Simulation summary

monoclinic Sb4Se3Te3 (Cm, #8), substitutional arsenic on the tellurium site (site 2 of 3), 1 in every 9 substituted by HSE06+D3(BJ) (remark: doubtful: it includes the strain energy of another functional's geometry) => energy of substitution 0.73 eV
LaAg2Sn2 (I4/mmm) by PET-OMAD-S (machine-learned potential) => atomic volume 23.8 Å³ per atom
rhombohedral intermetallic Sc4PdZnGa2 (R-3m, #166) by r²SCAN => atomic volume 18.4 Å³ per atom
tetragonal zirconium platinum arsenide (ZrPt5As) (P4/mmm, #123) by HSE => electronic DOS in a window of about ±0.4 eV centered on the Fermi energy 0.295 states/eV per atom
rhombohedral intermetallic PtPdNi2 (R-3m, #166), substitutional cobalt on the nickel site (next to 9 Ni and 3 Pd), with 25% cobalt by r²SCAN => electronic DOS in a window of about ±0.4 eV centered on the Fermi energy 1.077 states/eV per atom, spin polarization ratio near the Fermi energy -47.18 %, net spin magnetic moment per cell 5.106 Bohr magnetons, largest on-site spin moment 2.139 Bohr magnetons
tetragonal Mg4ScTi3Rh4Pt4 (P-42m, #111) by MS-B86bl => electronic DOS in a window of about ±0.4 eV centered on the Fermi energy 0.523 states/eV per atom
triclinic intermetallic Fe4Co6Ni5Pd (P1, #1) by GGA-PBEsol => atomic volume 10.9 Å³ per atom
Pt2CuAl (P4/mmm), Ag substituting for Cu, 1 in 8 by optB88-vdW (remark: doubtful: it includes the strain energy of another functional's geometry) => energy of substitution 0.78 eV
monoclinic intermetallic Ba3In2Bi4 (C2/m, #12) by GGA-PBEsol => frequency of the lowest Γ-point optical mode (negative values denote imaginary frequencies) 20.96 1/cm
trigonal MgMnTeO6 (P312, #149), neutral vacancy on the oxygen sublattice, 27-atom supercell, referenced to the pure elements by GGA-PBEsol (remark: not the ground state) => defect formation enthalpy ΔH_f 2.82 eV
gamma-lithium iron(III) oxide, (001) surface plane, 6.1 Å thick film by GGA-PBEsol => net magnetic moment μ 0.93 μB/atom
hexagonal NaGeP (P6_3mc, #186) by GGA-PBEsol => calculated largest E_g near the Fermi energy 0.548 eV, calculated gap between the highest occupied and lowest unoccupied levels 0.548 eV
GdLa2O3 (P-3m1), (10-10) surface, 6.1 Å film by HSE (remark: doubtful: it includes the strain energy of another functional's geometry) => γ_surf 1.05 J/m²
monoclinic Hf2ZrPdNiCuAl3 (Pm, #6) by HSE => electronic DOS in a window of about ±0.4 eV centered on the Fermi energy 0.436 states/eV per atom, formation energy referenced to the P-6 phases of Zr3PdNiCuAl3 and Hf3PdNiCuAl3 -0.934 meV/atom
orthorhombic scandium palladium germanide (Sc2Pd2Ge3) (Cmcm, #63), (110) surface plane, 7.8 Å thick film by HSEsol => calculated energy band gap 0.00 eV
scandium copper selenide (ScCuSe2), slab model of the (110) surface, thickness t ≈ 11 Å (ordered-cell indices), S substitution at the outermost Se sites by HSE => electron affinity 3.84 eV
orthorhombic lithium peroxide (LiO) (Pnma, #62), (001) surface plane, 6.2 Å thick film by r²SCAN => γ_surf 1.02 J/m²
perovskite YGaO3, (100) surface plane, 8.3 Å thick film by HSE => γ_surf 1.32 J/m²
trigonal Si3GeSn2 (P3m1, #156), substitutional arsenic on the tin site (site 1 of 4), 1 in every 12 substituted by LDA => electronic DOS in a window of about ±0.4 eV centered on the Fermi energy 0.190 states/eV per atom
rhombohedral molybdenum bismuth fluoride (MoBiF6) (R-3, #148) by HISS (remark: doubtful) => hole effective mass (harmonic mean over directions) 2.715 m_0
intermetallic Sr2Sn, slab model of the (001) surface, t ≈ 10 Å, outermost Sr atoms replaced with Ca by r²SCAN => electron affinity 2.40 eV
monoclinic silver gold sulfide (AgAuS) (P2_1/m, #11), neutral vacancy on the gold sublattice, calculated in a cell of 36 atoms by rev-vdW-DF2 => calculated largest E_g near the Fermi energy 0.787 eV, calculated gap between the highest occupied and lowest unoccupied levels 0.000 eV
cubic cobalt gallium germanide (Co2GaGe) (Fm-3m, #225), neutral germanium-on-cobalt antisite, 32-atom supercell, referenced to the pure elements by BEEF-vdW (remark: doubtful: it includes the strain energy of another functional's geometry) => defect formation enthalpy ΔH_f 3.48 eV
Hg3Zn5S4Te4 (Pm) by LMBJ => calculated largest E_g near the Fermi energy 0.515 eV, calculated gap between the highest occupied and lowest unoccupied levels 0.515 eV
monoclinic AsSe2 (C2, #5) by rVV10 => atomic volume 26.9 Å³ per atom
triclinic SrBaCdPbTe4 (P-1, #2) by HSE (remark: doubtful: it includes the strain energy of another functional's geometry) => formation energy referenced to the P2/m phases of SrBa2PbTe4 and SrCd2PbTe4 50.12 meV/atom
rhombohedral intermetallic Mg4Au2In (R-3m, #166), (10-11) surface plane, 11.9 Å thick film by r2SCAN+SOC (remark: doubtful: it includes the strain energy of another functional's geometry) => γ_surf 0.84 J/m²
orthorhombic copper silver molybdenum telluride (Cu3AgMo2Te8) (F222, #22) by LDA (remark: doubtful: it includes the strain energy of another functional's geometry) => ΔE_f 0.13 eV/atom
orthorhombic intermetallic HfTi5Ga6 (Immm, #71), neutral vacancy on the gallium sublattice (next to 4 Ga, 2 Hf and 6 Ti), calculated in a cell of 36 atoms by HSE => electronic DOS in a window of about ±0.4 eV centered on the Fermi energy 0.495 states/eV per atom
hexagonal magnesium indium arsenide (MgIn2As2) (P6_3/mmc, #194) by LDA => electronic DOS in a window of about ±0.2 eV centered on the Fermi energy 0.097 states/eV per atom
orthorhombic zirconium ruthenium nitride (Zr4RuN2) (Cmcm, #63), substitutional sulfur on the nitrogen site, 1 in every 8 substituted by r2SCAN+SOC => electronic DOS in a window of about ±0.4 eV centered on the Fermi energy 0.459 states/eV per atom
tetragonal intermetallic Ir4Ni4Pd (I4/mmm, #139) by LDA => electronic DOS in a window of about ±0.4 eV centered on the Fermi energy 1.584 states/eV per atom, spin polarization ratio near the Fermi energy -4.70 %, largest on-site spin moment 0.231 Bohr magnetons